Ag2CuAl2 (R3m), Pd substituting for Cu, 1 in 7 | HSE06 | density of states within about 0.4 eV of the Fermi level 0.258 states/eV per atom
trigonal Ti$_{2}$Ru$_{3}$Ga(10-10) slab (P-3m1, #164), 7.4 Å film | MS-B86bl | work function 3.94 eV
orthorhombic Hf$_{2}$TiMoN$_{2}$ (Amm2, #38), B atom occupying a N lattice site (next to 4 Hf, 1 Mo and 1 Ti), 1 in 8 | r2SCAN | substitution energy 2.51 eV
trigonal Y$_{2}$Cu$_{2}$GeSn (P3m1, #156), neutral Sn vacancy, 24-atom cell | AM05 | density of states within about 0.4 eV of the Fermi level 0.396 states/eV per atom
Pd3Au3In2 (Pmmm) | PET-OMAD-S (machine-learned potential) | volume 16.6 Å³ per atom
monoclinic In$_{2}$ZrF$_{6}$(010) slab (C2/m, #12), 3.9 Å film | HSE06 | calculated band gap 4.83 eV
wolframite-type NiMoO$_{4}$, Ir atom occupying a Mo lattice site, 1 in 4 | r²SCAN+rVV10 (remark: not the ground state) | net spin moment of the cell 7 μB | largest spin moment on one atom 1.579 μB
olivine-type CoPO$_{4}$, As atom occupying a P lattice site, 12.5% As | PBEsol+DMFT (remark: not the ground state) | largest lasting moment of a d shell in the paramagnet 3.738 μB | largest instantaneous moment of a d shell 3.768 μB
tetragonal FePt$_{3}$Ni$_{12}$ (I4/mmm, #139), neutral Pt vacancy (site 2 of 2), 32-atom cell | r2SCAN | mean outward shift of the defect site's first shell of neighbours -0.056 Å | largest shift of a host atom 0.070 Å
trigonal CaSn$_{2}$Te$_{3}$ (P-3m1, #164) | WC | hole mass (harmonic mean over directions) 0.134 m_e
monoclinic K$_{2}$PuCl$_{6}$(110) slab (C2/m, #12), 11.7 Å film | LDA+U (remark: doubtful: the cells may differ in a second way, such as a distortion that only some of them made, so their differences needn't come from the stated change) | electron affinity 5.69 eV
cinnabar-type HgTe, Mg atom occupying a Hg lattice site, 8.33% Mg | PBEsol | calculated widest gap near the Fermi level 0.385 eV | calculated gap between filled and empty levels 0.385 eV [experiment: undoped HgTe (phase not stated): band gap 0.0 eV (zero-gap material)]
tetragonal MgMoIr$_{2}$ (P4/mmm, #123), Pd atom occupying an Ir lattice site, 1 in 16 | r2SCAN | lattice constant a 2.857 Å | lattice constant c 7.307 Å | mean distance from the doped site to its 12 nearest neighbours 2.786 Å | change in volume per atom 0.179 %
rhombohedral BaZnCr$_{2}$O$_{8}$ (R-3, #148), neutral Zn on the Cr site, 36-atom cell, from the pure elements | r2SCAN | formation energy 9.38 eV
cubic RuRhAlSi(110) slab (F-43m, #216), 10.4 Å film | r²SCAN+D3(BJ) | density of states within about 0.2 eV of the Fermi level 0.346 states/eV per atom
γ-Ag$_{3}$SI | HISS | calculated widest gap near the Fermi level 2.056 eV | calculated gap between filled and empty levels 2.056 eV [experiment: Ag3SI (β, Pm-3m): optical gap 1.11 eV (298 K, annealed, photoacoustic spectroscopy)]